DFT results

[transition-state theory on PBEsol with r2SCAN+rVV10's prefactor] single Cu atom adsorbed at the B step edge (triangular microfacet) of Re(0001) (remark: the same calculation in r2SCAN+rVV10 missed its lab check on barriers): rate per path of descending the step by a hop (25 °C) = 1.9e+06 s⁻¹, rate per path of descending the step by a hop (100 °C) = 3.1e+07 s⁻¹, rate per path of descending the step by a hop (250 °C) = 7.1e+08 s⁻¹, rate per path of descending the step by a hop (400 °C) = 4.1e+09 s⁻¹